Calculations on the reaction O-Sn(NMe2)3* + H2O2 → O-Sn(NMe2)2(OOH)* + HNMe2 (co-reactant's ligand exchange; following O-H* + Sn(NMe2)4 → O-Sn(NMe2)3* + HNMe2; the grafted Sn is bonded to one O of the surface) on α-cristobalite SiO2(101) surface with 4.9 single silanol groups/nm² (slab area 1.63 nm² per cell) with HSE06-D3(BJ)//r2SCAN+rVV10 with a ωB97M-V cluster correction (remark: r2SCAN+rVV10 missed its lab check on barriers) yield an activation barrier (from the adsorbed state) of 0.28 eV, a transition-state energy (relative to the separated reactants) of -0.55 eV, a reverse barrier (from the adsorbed products) of 0.45 eV and an overall barrier (largest rise from any state to a later one, desorption included) of 0.77 eV.